crystal & symmetry & case & functional & remark & result \\
\hline
(111) SrTiO3/BaZrO3 perovskite SL & - & 1 and 1 cation planes in turn, stress-free, space group P1, pseudocubic axes a ≤ b ≤ c & LDA & the same calculation in r2SCAN+rVV10 missed its lab check; its symmetry isn't settled; omits the quantum motion that keeps real SrTiO3 non-polar & frequency of the soft mode polarized along a 32 cm^-1; soft-mode frequency ω_s in the b direction 25 cm^-1; c-axis soft-mode frequency 126 cm^-1; relative contribution of the soft mode to the lattice dielectric constant along a 0.53; fractional soft-mode contribution to ε_ion along b 0.63; fractional soft-mode contribution to ε_ion along c 0.15 \\
wurtzite GaN & P63mc & Cd on Ga's site next to interstitial Li, in its lowest form at each charge & HSE06 & not checked against measurements & change in defect formation energy at -1.5% volumetric strain under hydrostatic deformation, charge state +1, Fermi level at the VBM 241 meV; change in defect formation energy at +1.5% volumetric strain under hydrostatic deformation, charge state +1, Fermi level at the VBM -235 meV; strain-induced shift in formation energy under -2% in-plane biaxial strain on (001), q = +1, E_F = E_VBM 461 meV; change in defect formation energy at -1% strain under uniaxial stress along [100] for charge state +1, most favorable orientation, Fermi level at the VBM 100 meV; change in defect formation energy at +1% strain under uniaxial stress along [100] for charge state +1, most favorable orientation, Fermi level at the VBM -63 meV \\
a single Ti adatom on Pt(111) under 1.5% of biaxial compression & - & - & r2SCAN+rVV10 & not checked against measurements; the program warned about an electronic state & E_a for hopping along the fast-diffusion direction 0.221 eV \\
ZrN & Fm-3m & randomly placed Si atoms on Zr sites, 5.8 per 100 lattice sites, or 12% of the Zr sites & PBEsol & - & typical nearest-neighbor distance d(Si–Si) 2.99 Å; typical d_NN(Si→Zr) 2.97 Å; typical d_NN(Si→N) 1.82 Å; typical nearest-neighbor distance d(Zr–Zr) 3.15 Å; typical d_NN(Zr→N) 2.24 Å; typical nearest-neighbor distance d(N–N) 2.95 Å \\
H-for-O substitution in the TiN(001)/a-HfO2/TiN(001) stack & - & 8.3 Å from the electrode's outer plane at interface 1, in the amorphous HfO2, at a site bonded to 3 Hf, 8.6×10¹³ per cm² & HSE06 & one site in one model & formal charge state of the defect at the electrode's E_F 1 e; Bader electron transfer from the defect to the electrode 0.44; nearest-neighbor distance of the H atom, to Hf 2.000 Å; Q_Bader(H) -0.58 e \\
amorphous In-Ga-O with In:Ga = 1:5 & - & Ga atom (bonded to 4 O; 3.39 Å from the defect) at an O vacancy holding one H (charge +1; as H on metal; the missing O was bonded to 1 In and 2 Ga; nearest metals Ga at 1.8 Å, In at 2.3 Å, Ga at 3.0 Å, Ga at 3.6 Å and Ga at 3.7 Å) & r2SCAN & not checked against measurements; a learned potential made the glass; includes a lasting rearrangement of the glass; without the cell's charged background, about 0.2 eV higher per unit of positive charge; with the core hole its sign may differ & initial-state Ga 1s core-level binding energy shift relative to the Ga average in the defect-free film 0.12 eV; Ga 1s binding energy shift in the initial-state approximation, relative to the same atom without the defect -0.02 eV \\
hydroxylated monoclinic ZrO2(-111) with 4.5 bridging OH/nm² & - & reaction OH* + CF3COOH → O2CCF3* + H2O (surface group's replacement), 1.33 nm² cell & RPBE//r2SCAN+rVV10 & not checked against measurements; a barrierless path may exist; a higher saddle may lie on the way; a lower path may exist; the product isn't quite the equation's; the saddle covers only a later part of the step; the saddle covers only part of the step & barrier for the back reaction of the adsorbed products 0.33 eV \\
acetic acid adsorbed on AlN(10-10), with one NH2 on each top Al and one H on each top N & - & coverage 1.08 per nm², reacted: split into C2H3O2 (unbound) and H (on N), 1 O-H bond opened & rev-vdW-DF2//r2SCAN+rVV10 & not checked against measurements; other products may be lower & reactive adsorption energy from the gas (negative if exothermic) -1.13 eV \\
the aqueous cleavage of the Ga-N bond of GaCl2(H2O)-NH2 (a cluster model of GaN) by HCl & - & 3 further explicit waters, etchant at 1 mol/L, its parts already together, a path on which the metal first binds the new group & ωB97M-V/SMD//B3LYP-D4 & this method missed its lab check; the metal has fewer neighbors than in many solids, so may react far more easily than its film; the metal may hold too few waters; ωB97M-V's barriers on metals are below measured ones & gas-phase electronic contribution to ΔG‡ at 25 °C 35.0 kJ/mol; implicit solvation contribution to the free energy barrier at 25 °C 17.4 kJ/mol; vibrational zero-point term in the activation Gibbs energy at T = 25 °C -8.6 kJ/mol; ΔH‡_thermal (25 °C, excl. ZPE) 0.0 kJ/mol; entropic contribution (−TΔS‡) to the Gibbs free energy of activation at 25 °C -2.0 kJ/mol \\
C2H2 adsorbed on Al/Cu-terminated η2-CuAl(001) (axes b < c < a) & - & - & detailed balance with unit sticking on RPBE//rev-vdW-DF2 & the same calculation in rev-vdW-DF2 missed its lab check on binding energies & log10 k_des(200 °C) in s⁻¹ 0.3; log10 k_des(300 °C) in s⁻¹ 3.1; log10 k_des(400 °C) in s⁻¹ 5.1 \\
pristine α-Al2O3(0001) & - & C atom (bonded to 3 H and F) of intact adsorbed CH3F, coverage 0.73 per nm² & r2SCAN on r2SCAN+rVV10 geometries & - & initial-state Bader charge of C (no core hole) 0.35 e \\
solid Cu2(C6H6F9O3P)4(O2CCF3)2 (C6H6F9O3P has SMILES FC(F)(F)COP(OCC(F)(F)F)OCC(F)(F)F) & - & molecular crystal, space group P21/c, 2 formula units per primitive cell, an ordered model of a disordered crystal & PBE0-D4//rev-vdW-DF2 & the same calculation in rev-vdW-DF2 missed its lab check on differences between like compounds; melting and decomposition are ignored; this method overstates metal-organics' vapor pressures, on average over tenfold; a very soft mode may overstate the entropy and pressure & log10 vapour pressure (Pa) at 25 °C -5.5; log10 vapour pressure (Pa) at 150 °C 3.3; log10 vapour pressure (Pa) at 200 °C 5.6; log10 vapour pressure (Pa) at 250 °C 7.5; sublimation temperature at 1 Torr vapor pressure 402 K \\